| Compound | Symmetry | Case | Functional | Remark | Ta-rich equilibrium activation enthalpy of diffusion via V_Ta, with its most stable site as the zero of energy [eV] | Activation energy for Ta-vacancy-mediated diffusion at equilibrium under N-rich conditions, referenced to the most stable site [eV] |
|---|---|---|---|---|---|---|
| tantalum heminitride | P-31m | dissolved Cd, rich limits set by the pure elements or spontaneous vacancies, ignoring other compounds | RPBE on r2SCAN geometries | the same calculation in r2SCAN missed its lab check | 5.56 | 4.39 |
| tantalum(III) nitride | P-62m | dissolved Os, rich limits set by the pure elements or spontaneous vacancies, ignoring other compounds | RPBE on r2SCAN geometries | the same calculation in r2SCAN missed its lab check; may not be converged with the cell's size; this route is in doubt | 5.19 | 3.22 |